Computed values

PET-OMat, on slabs that it relaxed and DFT didn't run on BaSrO2 (No. 129) finished: average surface energy of the equilibrium crystal shape from slabs relaxed only with a machine-learning potential = 0.30 J m-2, A_hkl/A_total of the dominant {hkl} form in the Wulff construction (MLIP-only slab relaxation) = 45 %, equilibrium morphology flatness (slabs optimized with a machine-learning force field alone) = 1.6, Wulff shape elongation (slabs relaxed with an MLIP only) = 1, sphericity of the equilibrium crystal shape (MLIP-only slab relaxation) = 0.80
PET-OMat, on slabs that it relaxed and DFT didn't run on CaCu2O4 (No. 141), face: (0 0 1) finished: average surface energy of the equilibrium crystal shape from slabs relaxed only with a machine-learning potential = 0.75 J m-2, A_hkl/A_total of the dominant {hkl} form in the Wulff construction (MLIP-only slab relaxation) = 32 %, equilibrium morphology flatness (slabs optimized with a machine-learning force field alone) = 1.45, Wulff shape elongation (slabs relaxed with an MLIP only) = 1, sphericity of the equilibrium crystal shape (MLIP-only slab relaxation) = 0.93, {001} facet fraction in the Wulff construction (MLIP-relaxed slabs, no DFT relaxation) = 1 %
PET-OMat, on slabs that it relaxed and DFT didn't run on SrLa2S2F4 (No. 139) finished: average surface energy of the equilibrium crystal shape from slabs relaxed only with a machine-learning potential = 0.52 J m-2, A_hkl/A_total of the dominant {hkl} form in the Wulff construction (MLIP-only slab relaxation) = 28 %, equilibrium morphology flatness (slabs optimized with a machine-learning force field alone) = 1.13, Wulff shape elongation (slabs relaxed with an MLIP only) = 1, sphericity of the equilibrium crystal shape (MLIP-only slab relaxation) = 0.95
PET-OMat, on slabs that it relaxed and DFT didn't run on NbGeSb (No. 129) finished: average surface energy of the equilibrium crystal shape from slabs relaxed only with a machine-learning potential = 1.07 J m-2, A_hkl/A_total of the dominant {hkl} form in the Wulff construction (MLIP-only slab relaxation) = 34 %, equilibrium morphology flatness (slabs optimized with a machine-learning force field alone) = 1.53, Wulff shape elongation (slabs relaxed with an MLIP only) = 1, sphericity of the equilibrium crystal shape (MLIP-only slab relaxation) = 0.91
PET-OMat, on slabs that it relaxed and DFT didn't run on UMg2Rh2 (I4/mmm), face: (0 0 1) finished: average surface energy of the equilibrium crystal shape from slabs relaxed only with a machine-learning potential = 0.78 J m-2, A_hkl/A_total of the dominant {hkl} form in the Wulff construction (MLIP-only slab relaxation) = 34 %, equilibrium morphology flatness (slabs optimized with a machine-learning force field alone) = 1.87, Wulff shape elongation (slabs relaxed with an MLIP only) = 1, sphericity of the equilibrium crystal shape (MLIP-only slab relaxation) = 0.87, {001} facet fraction in the Wulff construction (MLIP-relaxed slabs, no DFT relaxation) = 34 %
PET-OMat, on slabs that it relaxed and DFT didn't run on ZnSnF6 (No. 148) finished: average surface energy of the equilibrium crystal shape from slabs relaxed only with a machine-learning potential = 0.31 J m-2, A_hkl/A_total of the dominant {hkl} form in the Wulff construction (MLIP-only slab relaxation) = 100 %, equilibrium morphology flatness (slabs optimized with a machine-learning force field alone) = 1, Wulff shape elongation (slabs relaxed with an MLIP only) = 1.11, sphericity of the equilibrium crystal shape (MLIP-only slab relaxation) = 0.81
PET-OMat, on slabs that it relaxed and DFT didn't run on CsGdO2 (No. 194) finished: average surface energy of the equilibrium crystal shape from slabs relaxed only with a machine-learning potential = 0.31 J m-2, A_hkl/A_total of the dominant {hkl} form in the Wulff construction (MLIP-only slab relaxation) = 47 %, equilibrium morphology flatness (slabs optimized with a machine-learning force field alone) = 2.09, Wulff shape elongation (slabs relaxed with an MLIP only) = 1, sphericity of the equilibrium crystal shape (MLIP-only slab relaxation) = 0.84
PET-OMat, on slabs that it relaxed and DFT didn't run on NbO(PO4) (P4/n) finished: average surface energy of the equilibrium crystal shape from slabs relaxed only with a machine-learning potential = 0.48 J m-2, A_hkl/A_total of the dominant {hkl} form in the Wulff construction (MLIP-only slab relaxation) = 71 %, equilibrium morphology flatness (slabs optimized with a machine-learning force field alone) = 4.87, Wulff shape elongation (slabs relaxed with an MLIP only) = 1, sphericity of the equilibrium crystal shape (MLIP-only slab relaxation) = 0.60